Within optPBE-vdW, the orthorhombic CuAg<sub>7</sub>(100) surface (space group Cmmm, No. 65) (film thickness 15.5 Å) is found to have an average DOS within approximately ±0.2 eV of the Fermi level of 0.265 states/eV per atom.
the monoclinic GaAg<sub>2</sub>S<sub>3</sub>(010) surface (space group Cc, No. 9) (film thickness 12.0 Å) was studied in PBEsol, where its average DOS within approximately ±0.2 eV of the Fermi level equals 0.654 states/eV per atom.
Within vdW-DF3-opt2, monoclinic Pt<sub>5</sub>Rh<sub>2</sub> (space group C2/m, No. 12) is found to have an average DOS within approximately ±0.2 eV of the Fermi level of 1.869 states/eV per atom.
the tetragonal Mo<sub>5</sub>V<sub>4</sub>(110) surface (space group I4/mmm, No. 139) (film thickness 12.9 Å) was studied in vdW-DF-cx, where its average DOS within approximately ±0.2 eV of the Fermi level equals 0.781 states/eV per atom.
Within LDA, a (001) film of TiTaSn (about 7 Å thick, with Pb for the outermost Sn) is found to have an average DOS within approximately ±0.2 eV of the Fermi level of 0.730 states/eV per atom.
Within HSE06, Pd2AsTe (space group P-6m2) is found to have an average DOS within approximately ±0.2 eV of the Fermi level of 0.456 states/eV per atom.
Within HSE06, the (10-10) surface of MgAu4Zn2Al (space group R-3m) (3.9 Å film) is found to have an average DOS within approximately ±0.2 eV of the Fermi level of 0.259 states/eV per atom.
Within HSE06, the (100) surface of SrRuSi3 (space group I4mm) (6.3 Å film) is found to have an average DOS within approximately ±0.2 eV of the Fermi level of 0.342 states/eV per atom.
Within HSE06, the cubic Hf<sub>3</sub>Si(111) surface (space group Pm-3m, No. 221) (film thickness 12.2 Å) is found to have an average DOS within approximately ±0.2 eV of the Fermi level of 0.708 states/eV per atom.
Within PBEsol, the cubic SnTi<sub>4</sub>Te<sub>8</sub>(001) surface (space group F-43m, No. 216) (film thickness 11.2 Å) is found to have an average DOS within approximately ±0.2 eV of the Fermi level of 0.585 states/eV per atom, a spin polarization near E<sub>F</sub> of 38.46 % and a maximum local spin moment of 0.533 Bohr magnetons.
Within HISS, monoclinic Nb<sub>3</sub>HfC<sub>2</sub>N<sub>2</sub> (space group Cm, No. 8) is found to have an average DOS within approximately ±0.2 eV of the Fermi level of 0.287 states/eV per atom.
The (11-20) surface of Ag2Cu5 (space group R-3m) (5.3 Å film) was studied in LDA, where its average DOS within approximately ±0.2 eV of the Fermi level equals 0.326 states/eV per atom.
Within r2SCAN, the (100) surface of Mg2Pd2In3 (space group C2/m) (4.6 Å film) (remark: doubtful) is found to have an average DOS within approximately ±0.2 eV of the Fermi level of 0.516 states/eV per atom.
the tetragonal Rh<sub>5</sub>Ta<sub>4</sub>Mg(110) surface (space group P4/mmm, No. 123) (film thickness 8.2 Å) was studied in PBEsol, where its average DOS within approximately ±0.2 eV of the Fermi level equals 0.988 states/eV per atom.
Within vdW-DF3-opt2, the (110) surface of Hf3TiIn (space group Cmcm) (8.1 Å film) is found to have an average DOS within approximately ±0.2 eV of the Fermi level of 1.460 states/eV per atom.
Within PBEsol, the orthorhombic In<sub>4</sub>IrCa(001) surface (space group Pmma, No. 51) (film thickness 14.9 Å) (remark: doubtful) is found to have an average DOS within approximately ±0.2 eV of the Fermi level of 0.500 states/eV per atom.